Calculated properties

Formula  Symmetry  System  Theory  γ_surf [J/m2]
(110)-oriented LaN2 surface  Fm-3m, #225  4.1 Å film  r2SCAN+SOC  -1.89